{"compound": "RhAg8", "space_group": "I4/mmm", "method": "r²SCAN", "density [g cm⁻³]": 10.57, "mean nearest-neighbor separation [Å]": 2.836, "lattice constant a [Å]": 8.602, "c lattice constant [Å]": 4.101, "average bond length from Ag to its 12 closest atoms [Å]": 2.881}
{"compound": "triclinic In₆Ga₂NAs₇", "space_group": "No. 1", "method": "r²SCAN", "density [g cm⁻³]": 6.139, "mean nearest-neighbor separation [Å]": 2.435, "lattice constant a [Å]": 7.097, "lattice parameter b [Å]": 7.168, "c lattice constant [Å]": 7.267, "avg. NN distance (Ga) [Å]": 2.046}
{"compound": "CaSnGe3O9", "space_group": "C2", "method": "HSE06", "density [g cm⁻³]": 4.729, "mean nearest-neighbor separation [Å]": 1.814, "lattice constant a [Å]": 7.362, "lattice parameter b [Å]": 11.32, "c lattice constant [Å]": 4.931, "lattice angle β of the conventional cell [deg]": 117.2}
{"compound": "orthorhombic ordered Sr₂Si₀.₅Ge₀.₅O₄", "space_group": "No. 22", "method": "HSE06", "density [g cm⁻³]": 4.383, "mean nearest-neighbor separation [Å]": 1.925, "lattice constant a [Å]": 6.508, "lattice parameter b [Å]": 10.37, "c lattice constant [Å]": 13.01, "average bond length from Ge to its 4 closest atoms [Å]": 1.757}
{"compound": "Cu6InSn", "space_group": "P-6m2", "method": "r²SCAN", "density [g cm⁻³]": 9.149, "mean nearest-neighbor separation [Å]": 2.605, "average bond length from In to its 12 closest atoms [Å]": 2.732}
{"compound": "rhombohedral Sr₃SiN₃", "space_group": "No. 148", "method": "r²SCAN", "density [g cm⁻³]": 4.334, "mean nearest-neighbor separation [Å]": 2.126, "lattice constant a [Å]": 9.565, "c lattice constant [Å]": 9.660, "average bond length from Si to its 3 closest atoms [Å]": 1.781}
{"compound": "monoclinic Mn₃CrAl₄B₄", "space_group": "No. 8", "method": "PBEsol", "density [g cm⁻³]": 4.649, "mean nearest-neighbor separation [Å]": 2.053, "lattice constant a [Å]": 5.610, "lattice parameter b [Å]": 5.622, "c lattice constant [Å]": 8.458, "lattice angle β of the conventional cell [deg]": 99.76}
{"compound": "triclinic ordered Mg₀.₂₅Hg₀.₂₅Zn₀.₅Te₀.₂₅Se₀.₇₅", "space_group": "No. 1", "method": "HSE06", "density [g cm⁻³]": 5.566, "mean nearest-neighbor separation [Å]": 2.535, "lattice constant a [Å]": 6.013, "lattice parameter b [Å]": 6.019, "c lattice constant [Å]": 7.285, "average bond length from Te to its 4 closest atoms [Å]": 2.706}